Simulation summary

| Formula | Symmetry | Theory | Range-separation parameter μ [Å⁻¹] |
|---|---|---|---|
| Mg3CdS4 | P-43m | a fit to the RPA's screening (on r2SCAN's bands) | 1.20 |